Calculations on Li$_2$ZnSi$_3$ (P3m1, no. 156) with DFT-r2SCAN yield a formation enthalpy of -0.14 eV/atom.